DFT results

Pt (R3̄m)
functional: DFT (LDA)
resistivity times mean free path, ρλ (in the basal plane): 3.794 10⁻¹⁶ Ω m²
resistivity times mean free path, ρλ (along c): 5.880 10⁻¹⁶ Ω m²

ordered Hf₁.₅Ti₀.₅Pd (P4mm)
functional: DFT-PBEsol
resistivity times mean free path, ρλ (in the basal plane): 11.49 10⁻¹⁶ Ω m²
resistivity times mean free path, ρλ (along c): 16.51 10⁻¹⁶ Ω m²
Poisson's ratio (Hill average): 0.316
longitudinal speed of sound in a polycrystal: 4.364 km/s
transverse speed of sound in a polycrystal: 2.262 km/s
elastic Debye temperature: 287.6 K

La2NiAg (P4/mmm)
functional: DFT (r2SCAN)
resistivity times mean free path, ρλ (in the basal plane): 9.646 10⁻¹⁶ Ω m²
resistivity times mean free path, ρλ (along c): 11.02 10⁻¹⁶ Ω m²

Au (Fm-3m), -1.5% uniaxial strain along [001]
functional: r²SCAN+SOC
resistivity times mean free path, ρλ (in the basal plane): 8.430 10⁻¹⁶ Ω m²
resistivity times mean free path, ρλ (along c): 8.599 10⁻¹⁶ Ω m²

ordered LaRuGe₀.₅Si₀.₅ (P4mm)
functional: DFT-PBEsol
resistivity times mean free path, ρλ (in the basal plane): 17.10 10⁻¹⁶ Ω m²
resistivity times mean free path, ρλ (along c): 12.41 10⁻¹⁶ Ω m²
Poisson's ratio (Hill average): 0.284
longitudinal speed of sound in a polycrystal: 4.176 km/s
transverse speed of sound in a polycrystal: 2.291 km/s
elastic Debye temperature: 275.3 K

ZnAg (R-3m)
functional: DFT (LDA)
resistivity times mean free path, ρλ (in the basal plane): 8.743 10⁻¹⁶ Ω m²
resistivity times mean free path, ρλ (along c): 8.264 10⁻¹⁶ Ω m²

Ag2ZnSn (I-4m2)
functional: DFT (r2SCAN)
resistivity times mean free path, ρλ (in the basal plane): 9.433 10⁻¹⁶ Ω m²

RuCu₃ (P6̄m2)
functional: DFT-PBEsol
resistivity times mean free path, ρλ (in the basal plane): 5.253 10⁻¹⁶ Ω m²
resistivity times mean free path, ρλ (along c): 11.77 10⁻¹⁶ Ω m²
Poisson's ratio (Hill average): 0.351
longitudinal speed of sound in a polycrystal: 5.388 km/s
transverse speed of sound in a polycrystal: 2.582 km/s
elastic Debye temperature: 376.9 K

TiZn₂Ge (P4/mmm)
functional: DFT (r2SCAN)
resistivity times mean free path, ρλ (in the basal plane): 13.29 10⁻¹⁶ Ω m²
resistivity times mean free path, ρλ (along c): 16.45 10⁻¹⁶ Ω m²

La₂Al₂Se (R3̄m)
functional: DFT-PBEsol
resistivity times mean free path, ρλ (in the basal plane): 33.92 10⁻¹⁶ Ω m²
resistivity times mean free path, ρλ (along c): 32.87 10⁻¹⁶ Ω m²
Poisson's ratio (Hill average): 0.230
longitudinal speed of sound in a polycrystal: 4.949 km/s
transverse speed of sound in a polycrystal: 2.932 km/s
elastic Debye temperature: 327.2 K

bcc Mo, (111) in-plane biaxial strain of +1.6%, no out-of-plane cell relaxation
functional: DFT (r2SCAN)
resistivity times mean free path, ρλ (in the basal plane): 6.514 10⁻¹⁶ Ω m²
resistivity times mean free path, ρλ (along c): 6.532 10⁻¹⁶ Ω m²
energy relative to the unstrained cell: 15.00 meV/atom
mean in-plane stress, positive in tension: 9.038 GPa

BaZn (P4/mmm), lattice fixed to that of BaMg
functional: DFT (r2SCAN)
resistivity times mean free path, ρλ (in the basal plane): 16.96 10⁻¹⁶ Ω m²
resistivity times mean free path, ρλ (along c): 17.12 10⁻¹⁶ Ω m²

L11 PtCu (R-3m)
functional: optPBE-vdW
resistivity times mean free path, ρλ (in the basal plane): 6.910 10⁻¹⁶ Ω m²
resistivity times mean free path, ρλ (along c): 15.74 10⁻¹⁶ Ω m²

Zr₃MoRh₂ (P4/mmm)
functional: DFT-PBEsol
resistivity times mean free path, ρλ (in the basal plane): 10.66 10⁻¹⁶ Ω m²
resistivity times mean free path, ρλ (along c): 15.48 10⁻¹⁶ Ω m²
Poisson's ratio (Hill average): 0.367
longitudinal speed of sound in a polycrystal: 5.169 km/s
transverse speed of sound in a polycrystal: 2.372 km/s
elastic Debye temperature: 306.7 K

Zr2ZnGa (P4/mmm), on the lattice of Zr2ZnAl
functional: DFT-PBEsol
resistivity times mean free path, ρλ (in the basal plane): 8.896 10⁻¹⁶ Ω m²
resistivity times mean free path, ρλ (along c): 23.22 10⁻¹⁶ Ω m²

MgTi₂Zr (P4mm)
functional: DFT-PBEsol
resistivity times mean free path, ρλ (in the basal plane): 17.89 10⁻¹⁶ Ω m²
resistivity times mean free path, ρλ (along c): 18.03 10⁻¹⁶ Ω m²
Poisson's ratio (Hill average): 0.282
longitudinal speed of sound in a polycrystal: 5.493 km/s
transverse speed of sound in a polycrystal: 3.026 km/s
elastic Debye temperature: 374.1 K

SrRhGe₃ (I4mm)
functional: DFT-PBEsol
resistivity times mean free path, ρλ (in the basal plane): 21.39 10⁻¹⁶ Ω m²
resistivity times mean free path, ρλ (along c): 14.21 10⁻¹⁶ Ω m²
Poisson's ratio (Hill average): 0.304
longitudinal speed of sound in a polycrystal: 4.595 km/s
transverse speed of sound in a polycrystal: 2.439 km/s
elastic Debye temperature: 300.3 K

NbAu₂ (P6/mmm)
functional: DFT (r2SCAN)
resistivity times mean free path, ρλ (in the basal plane): 30.30 10⁻¹⁶ Ω m²
resistivity times mean free path, ρλ (along c): 9.353 10⁻¹⁶ Ω m²

SiAs (I4mm)
functional: GAM
resistivity times mean free path, ρλ (in the basal plane): 8.159 10⁻¹⁶ Ω m²
resistivity times mean free path, ρλ (along c): 78.93 10⁻¹⁶ Ω m²

ordered In₀.₅Ga₀.₅Te (P4/mmm)
functional: DFT-PBEsol
resistivity times mean free path, ρλ (in the basal plane): 13.16 10⁻¹⁶ Ω m²
resistivity times mean free path, ρλ (along c): 12.62 10⁻¹⁶ Ω m²

LaYAl₂In₂ (P3̄m1)
functional: DFT-PBEsol
resistivity times mean free path, ρλ (in the basal plane): 21.30 10⁻¹⁶ Ω m²
resistivity times mean free path, ρλ (along c): 12.59 10⁻¹⁶ Ω m²
Poisson's ratio (Hill average): 0.221
longitudinal speed of sound in a polycrystal: 4.710 km/s
transverse speed of sound in a polycrystal: 2.820 km/s
elastic Debye temperature: 323.1 K

NiCu₂ (I4/mmm), lattice fixed to that of PdCu₂
functional: DFT-PBEsol
resistivity times mean free path, ρλ (in the basal plane): 9.593 10⁻¹⁶ Ω m²
resistivity times mean free path, ρλ (along c): 9.354 10⁻¹⁶ Ω m²

NiAlCu2 (I-4m2)
functional: DFT (r2SCAN)
resistivity times mean free path, ρλ (in the basal plane): 8.196 10⁻¹⁶ Ω m²
resistivity times mean free path, ρλ (along c): 6.251 10⁻¹⁶ Ω m²

ScPd₂In₂ (P3̄m1)
functional: DFT-PBEsol
resistivity times mean free path, ρλ (in the basal plane): 21.92 10⁻¹⁶ Ω m²
resistivity times mean free path, ρλ (along c): 11.08 10⁻¹⁶ Ω m²
Poisson's ratio (Hill average): 0.319
longitudinal speed of sound in a polycrystal: 4.536 km/s
transverse speed of sound in a polycrystal: 2.338 km/s
elastic Debye temperature: 289.6 K

α-Al, uniaxial [111] strain of -3.6%
functional: DFT-PBEsol
resistivity times mean free path, ρλ (in the basal plane): 4.824 10⁻¹⁶ Ω m²
resistivity times mean free path, ρλ (along c): 5.382 10⁻¹⁶ Ω m²

TiCu₂Sn (P4/mmm)
functional: DFT (r2SCAN)
resistivity times mean free path, ρλ (in the basal plane): 12.40 10⁻¹⁶ Ω m²
resistivity times mean free path, ρλ (along c): 8.873 10⁻¹⁶ Ω m²

Ti₃Ru (P4/mmm)
functional: DFT-PBEsol
resistivity times mean free path, ρλ (in the basal plane): 6.939 10⁻¹⁶ Ω m²
resistivity times mean free path, ρλ (along c): 11.18 10⁻¹⁶ Ω m²
energy relative to the Immm structure: 43.21 meV/atom

TiCu₂ (P4/nmm)
functional: DFT-PBEsol
resistivity times mean free path, ρλ (in the basal plane): 11.54 10⁻¹⁶ Ω m²
resistivity times mean free path, ρλ (along c): 15.25 10⁻¹⁶ Ω m²
Poisson's ratio (Hill average): 0.322
longitudinal speed of sound in a polycrystal: 5.573 km/s
transverse speed of sound in a polycrystal: 2.855 km/s
elastic Debye temperature: 404.5 K

ZnVN2 (R-3m)
functional: DFT (r2SCAN)
resistivity times mean free path, ρλ (in the basal plane): 6.391 10⁻¹⁶ Ω m²
resistivity times mean free path, ρλ (along c): 65.80 10⁻¹⁶ Ω m²

RuNiCuAl3 (P4mm)
functional: DFT-PBEsol
resistivity times mean free path, ρλ (in the basal plane): 9.715 10⁻¹⁶ Ω m²
resistivity times mean free path, ρλ (along c): 14.36 10⁻¹⁶ Ω m²
Poisson's ratio (Hill average): 0.284
longitudinal speed of sound in a polycrystal: 6.493 km/s
transverse speed of sound in a polycrystal: 3.564 km/s
elastic Debye temperature: 507.8 K

GaAs (P6₃/mmc), lattice fixed to that of AlAs
functional: DFT (r2SCAN)
resistivity times mean free path, ρλ (in the basal plane): 12.78 10⁻¹⁶ Ω m²
resistivity times mean free path, ρλ (along c): 9.080 10⁻¹⁶ Ω m²

BaSrCu2 (P4/mmm), on the lattice of BaSrZn2
functional: DFT (r2SCAN)
resistivity times mean free path, ρλ (in the basal plane): 15.19 10⁻¹⁶ Ω m²
resistivity times mean free path, ρλ (along c): 15.54 10⁻¹⁶ Ω m²